DFT results

Formula & System & Theory & Remark & Intrinsic-atomic-orbital (IAO) charge of O (ground state) [e] \\
\hline
model structure 3 for the SiO₂-on-Si(001) system & O atom (bonded to 2 Si at 1.66 Å with an angle of 155°; 1.8 Å from the defect's centre; at the interface) at a Si vacancy (charge +1; spin moment 1 μB; 0.6 Å into the Si from the interface) in a stack & HSE06 & one small model of the interface; includes a wider rearrangement of the stack; atoms move off their sites; not converged with the cell's size & -0.89 \\
amorphous HfO2 on amorphous SiO2 & O atom (bonded to 2 Si at 1.63 Å with an angle of 130°; 0.1 Å into the amorphous HfO2 from the interface) in a stack & HSE06 & one small model of the interface & -0.94 \\
Si4O5N2 on Si(001) & O atom (bonded to 2 Si at 1.61 to 1.62 Å with an angle of 148°; 3.0 Å from the defect's centre; 2.6 Å into the amorphous Si4O5N2 from the interface) at an N dangling bond (backed by two Si) with S in place of the N (charge 0; 4.8 Å into the amorphous Si4O5N2 from the interface) in a stack & HSE06 & one small model of the interface & -0.91 \\
a-SiO₂-coated a-InGaZnO₄ & O atom (bonded to 1 H at 0.98 Å, 1 Zn at 2.09 Å and 2 In at 2.23 to 2.26 Å; bonded to the added H; 2.5 Å into the amorphous InGaZnO4 from the interface) at a Ga vacancy with added H (charge -2; 2.9 Å into the amorphous InGaZnO4 from the interface) in a stack & HSE06 & one small model of the interface; includes a wider rearrangement of the stack & -0.85 \\
SiO₂/Si₀.₇₅Ge₀.₂₅(110) strained to Si & O atom (bonded to 1 H at 0.96 Å and 1 Si at 1.61 Å with an angle of 123°; 5.7 Å into the amorphous SiO2 from the interface) in a stack & HSE06 & one small model of the interface & -0.85 \\
HfO2/SiO2 on Si(001) (model 2) & O atom (bonded to 2 Si at 1.61 to 1.63 Å with an angle of 137°; 3.0 Å into the amorphous SiO2 from the SiO2/HfO2 interface nearest the channel's lower face) in a stack & HSE06 & one small model of the interface & -0.92 \\
a-HfO₂-coated a-InGa₃Zn₂O₈ & O atom (bonded to 2 Ga at 1.84 to 1.91 Å and 1 In at 2.16 Å; 3.1 Å into the amorphous InGa3Zn2O8 from the interface) in a stack & HSE06 & one small model of the interface & -0.80 \\
a-ZrO₂-coated a-Al₂O₃ & O atom (bonded to 1 Al at 1.85 Å and 2 Zr at 2.04 to 2.15 Å; 2.9 Å from the defect's centre; 1.7 Å into the amorphous ZrO2 from the interface) at an O vacancy (charge 0; 3.1 Å into the amorphous ZrO2 from the interface) in a stack & HSE06 & one small model of the interface; includes a wider rearrangement of the stack & -0.82 \\
SiO₂ on the {0001} faces of 4H-SiC (structural model 3) & O atom (bonded to 2 Si at 1.60 to 1.67 Å with an angle of 148°; 3.4 Å from the defect's centre; 1.6 Å into the amorphous SiO2 from the interface at the C face (000-1) of 4H-SiC) at interstitial C (charge -1; spin moment 1 μB; 0.4 Å into the amorphous SiO2 from the interface at the C face (000-1) of 4H-SiC) in a stack & HSE06 & one small model of the interface; a lower structure may be missing & -0.90 \\
SiO₂/Ge(001) interface & O atom (bonded to 2 Si at 1.62 to 1.63 Å with an angle of 142°; 5.1 Å into the amorphous SiO2 from the interface) in a stack & HSE06 & one small model of the interface & -0.92 \\
amorphous Al2O3 on amorphous InGaZnO4 & O atom (bonded to 1 N at 1.25 Å, 1 Al at 2.00 Å and 1 In at 2.36 Å; bonded to the added N; 1.7 Å into the amorphous Al2O3 from the interface) at an O vacancy with added N (charge +3; spin moment 2 μB; 2.2 Å into the amorphous Al2O3 from the interface) in a stack & HSE06 & one small model of the interface; includes a wider rearrangement of the stack; atoms move off their sites & -0.26 \\
a-Y₂O₃-coated a-SiO₂ & O atom (bonded to 1 Si at 1.62 Å and 2 Y at 2.24 to 2.64 Å; 1.0 Å into the amorphous Y2O3 from the interface) in a stack & HSE06 & one small model of the interface & -0.90 \\
Al2O3 on Al0.25Ga0.75N(0001) & O atom (bonded to 3 Al at 1.75 to 1.89 Å; 5.3 Å from the defect's centre; 3.4 Å into the amorphous Al2O3 from the interface at the Ga face (0001) of Al0.25Ga0.75N) at an O vacancy (charge +1; spin moment 1 μB; 4.8 Å into the amorphous Al2O3 from the interface at the Ga face (0001) of Al0.25Ga0.75N) in a stack & HSE06 & one small model of the interface; the glass has partly ordered; atoms move off their sites & -0.89 \\
Al₂O₃/As-terminated GaAs(001) & O atom (bonded to 3 Al at 1.71 to 1.91 Å; 1.9 Å into the amorphous Al2O3 from the interface) in a stack & HSE06 & one small model of the interface & -0.90 \\
GeO₂/Ge(001) interface & O atom (bonded to 2 Ge at 1.74 to 1.77 Å with an angle of 118°; 4.0 Å into the amorphous GeO2 from the interface) in a stack & HSE06 & one small model of the interface & -0.84 \\
amorphous Al2O3 on amorphous InGaZn4O7 & O atom (bonded to 3 Al at 1.73 to 2.01 Å; 1.4 Å from the defect's centre; 2.3 Å into the amorphous Al2O3 from the interface) at an O vacancy with added 2 H (charge +2; 1.4 Å into the amorphous Al2O3 from the interface) in a stack & HSE06 & one small model of the interface; includes a wider rearrangement of the stack & -0.91 \\
Si₂N₂O/Si(001) interface & added O atom (bonded to 1 H at 0.97 Å and 1 Si at 1.59 Å with an angle of 122°; 3.9 Å into the amorphous Si2N2O from the interface) at a Si dangling bond (backed by two N and one O) with added OH (charge 0; 3.9 Å into the amorphous Si2N2O from the interface) in a stack & HSE06 & one small model of the interface & -0.85 \\
amorphous SiO2 on rutile SnO2(101) & O atom (bonded to 2 Si at 1.61 to 1.67 Å with an angle of 122°; 1.9 Å into the amorphous SiO2 from the interface) in a stack & HSE06 & one small model of the interface & -0.94 \\
amorphous Al₂O₃ on cubic bixbyite In₂O₃(001) & O atom (bonded to 4 In at 2.12 to 2.22 Å; 7.4 Å into the bixbyite In2O3 from the interface) in a stack & HSE06 & one small model of the interface & -0.81 \\
HfO₂/In-terminated InP(001) & O atom (bonded to 3 Hf at 2.04 to 2.09 Å; 5.0 Å into the amorphous HfO2 from the interface) in a stack & HSE06 & one small model of the interface & -0.74 \\
Al₂O₃-on-SiO₂ dielectric stack on the (001) surface of silicon & O atom (bonded to 1 Si at 1.65 Å and 2 Al at 1.84 to 1.94 Å; 0.7 Å into the amorphous SiO2 from the SiO2/Al2O3 interface nearest the channel's upper face) in a stack & HSE06 & one small model of the interface & -0.89 \\
ZrO₂-on-SiO₂ dielectric stack on the (001) surface of silicon & O atom (bonded to 2 Si at 1.64 to 1.65 Å with an angle of 167°; 2.6 Å into the amorphous SiO2 from the Si/SiO2 interface at the channel's lower face) in a stack & HSE06 & one small model of the interface & -0.92 \\
orthorhombic Hf₀.₅Zr₀.₅O₂(100)/amorphous SiO₂ stack & O atom (bonded to 2 Zr at 2.04 to 2.25 Å and 2 Hf at 2.24 to 2.28 Å; 2.3 Å from the defect's centre; 2.4 Å into the orthorhombic Hf0.5Zr0.5O2 from the interface) at an O vacancy (charge 0; 3.0 Å into the orthorhombic Hf0.5Zr0.5O2 from the interface) in a stack & HSE06 & one small model of the interface; the alloy is an ordered stand-in & -0.79 \\
a-Al₂O₃/β-Ga₂O₃(2̄01) & O atom (bonded to 2 Al at 1.76 to 1.78 Å with an angle of 126°; 1.0 Å into the amorphous Al2O3 from the interface) in a stack & HSE06 & one small model of the interface; the glass has partly ordered & -0.90 \\